Calculated properties

crystal & system & method & remark & total electron-impact ionization cross section at 70 eV [Å²] & total electron-impact ionization cross section at 100 eV [Å²] & total electron-impact ionization cross section at 200 eV [Å²] & total electron-impact ionization cross section at 500 eV [Å²] & total electron-impact ionization cross section at 1000 eV [Å²] \\
\hline
gaseous Ta(O)H2 & name: dihydridooxotantalum & binary-encounter-Bethe (BEB) theory on G0W0 levels//ωB97X-D3(BJ) & not checked against measurements & 7.66 & 7.43 & 5.94 & 3.53 & 2.15 \\
gaseous BeCl & name: beryllium monochloride & binary-encounter-Bethe (BEB) theory on G0W0 levels//ωB97X-D3(BJ) & not checked against measurements & 5.53 & 5.15 & 3.84 & 2.16 & 1.28 \\
gaseous Si(CF3)Cl2 & name: dichloro(trifluoromethyl)silicon & binary-encounter-Bethe (BEB) theory on G0W0 levels//ωB97X-D3(BJ) & not checked against measurements & 13.7 & 13.8 & 11.5 & 7.04 & 4.35 \\
gaseous AlMe3(C2H4) & name: (ethylene)trimethylaluminium & binary-encounter-Bethe (BEB) theory on G0W0 levels//ωB97X-D3(BJ) & not checked against measurements & 19.0 & 18.2 & 14.0 & 7.98 & 4.78 \\
gaseous Mo(NtBu)F & name: (tert-butylimido)fluoromolybdenum & binary-encounter-Bethe (BEB) theory on G0W0 levels//ωB97X-D3(BJ) & not checked against measurements & 20.2 & 19.8 & 16.0 & 9.56 & 5.83 \\
gaseous PbI4 & name: lead tetraiodide & binary-encounter-Bethe (BEB) theory on G0W0 levels//ωB97X-D3(BJ) & not checked against measurements; too low, as an outer core shell is left out & 25.4 & 22.9 & 16.3 & 8.81 & 5.16 \\
gaseous NbFCl3 & name: trichlorofluoroniobium & binary-encounter-Bethe (BEB) theory on G0W0 levels//ωB97X-D3(BJ) & not checked against measurements & 15.4 & 15.1 & 12.0 & 7.09 & 4.31 \\
gaseous YOBr & name: bromooxoyttrium & binary-encounter-Bethe (BEB) theory on G0W0 levels//ωB97X-D3(BJ) & not checked against measurements & 11.7 & 11.2 & 8.70 & 5.04 & 3.04 \\
gaseous PMe2 & name: dimethylphosphorus & binary-encounter-Bethe (BEB) theory on G0W0 levels//ωB97X-D3(BJ) & not checked against measurements & 10.5 & 9.92 & 7.54 & 4.27 & 2.55 \\
gaseous SeCl(OtBu) & name: (tert-butoxo)chloroselenium & binary-encounter-Bethe (BEB) theory on G0W0 levels//ωB97X-D3(BJ) & not checked against measurements & 20.8 & 20.1 & 15.7 & 9.15 & 5.52 \\
gaseous InMe2(SiCl3) & name: dimethyl(trichlorosilyl)indium & binary-encounter-Bethe (BEB) theory on G0W0 levels//ωB97X-D3(BJ) & not checked against measurements & 24.3 & 23.2 & 18.1 & 10.5 & 6.38 \\
gaseous CoS2 & name: cobalt disulfide & binary-encounter-Bethe (BEB) theory on G0W0 levels//ωB97X-D3(BJ) & not checked against measurements; a ground state's spin is unsure & 11.0 & 10.6 & 8.54 & 5.21 & 3.23 \\
gaseous Ir(SiH3) & name: (silyl)iridium & binary-encounter-Bethe (BEB) theory on G0W0 levels//ωB97X-D3(BJ) & not checked against measurements & 12.9 & 12.1 & 9.22 & 5.28 & 3.17 \\
gaseous P(OH)(OiPr)2 & name: hydroxydiisopropoxyphosphine & binary-encounter-Bethe (BEB) theory on Hartree-Fock orbitals with an ωB97M-V threshold & not checked against measurements & 22.3 & 22.2 & 18.2 & 10.9 & 6.67 \\
gaseous ZnH(OMe) & name: hydrido(methoxo)zinc & binary-encounter-Bethe (BEB) theory on G0W0 levels//ωB97X-D3(BJ) & not checked against measurements & 8.15 & 8.26 & 7.18 & 4.69 & 3.01 \\
gaseous [CuCl]2 & name: copper monochloride dimer & binary-encounter-Bethe (BEB) theory on G0W0 levels//ωB97X-D3(BJ) & not checked against measurements & 13.0 & 13.5 & 12.4 & 8.60 & 5.64 \\
gaseous YCp2Br & name: bromobis(cyclopentadienyl)yttrium & binary-encounter-Bethe (BEB) theory on Hartree-Fock orbitals with an ωB97M-V threshold & not checked against measurements & 29.1 & 28.1 & 22.0 & 12.8 & 7.70 \\